{"formula": "Ti occupying Sc sites at the coincidence-lattice interface of Al3Sc(111) against Ta-terminated TaN(0001) (WC structure)", "case": "one impurity atom per 0.87 nm², near-coincidence match of 1:4 surface cells, in-plane rotation 0°, misfit accommodated by straining TaN -1.6% and -1.6%", "xc": "DFT-r2SCAN", "remark": "not checked against measurements; an idealized interface, with no sites tried inside the TaN", "energy change on moving the solute from a substitutional site in bulk Al3Sc to the most stable segregation site [eV]": -0.36}
{"formula": "Cu incorporated on an interfacial Al lattice site in a commensurate Al3Sc(111)/Ti(0001) heterostructure", "case": "interfacial solute density of one atom per 0.87 nm², 1:4 surface cells in coincidence at 0°, titanium layer strained by -1.6% and -1.6%", "xc": "DFT-r2SCAN", "remark": "not checked against measurements; an idealized interface, with no sites tried inside the Ti", "energy change on moving the solute from a substitutional site in bulk Al3Sc to the most stable segregation site [eV]": 0.25}
{"formula": "Al-site Mo at the [001] symmetric tilt Σ5 (310) boundary in the L1₂ intermetallic Al3Sc", "case": "area per solute atom of 1.06 nm²", "xc": "RPBE", "remark": "not checked against measurements", "energy change on moving the solute from a substitutional site in bulk Al3Sc to the most stable segregation site [eV]": -1.38}